Computed values

Within r2SCAN meta-GGA, the neutral V_Ga defect in orthorhombic LaPd2Ga (Pna21) is found to have a change in total cell magnetization due to one vacancy of 0.00 μB.

Within r2SCAN+rVV10, the (40-3) surface of Co2PdNb4Te12 (C2/m) (no spin) is found to have a work function Φ of 4.97 eV.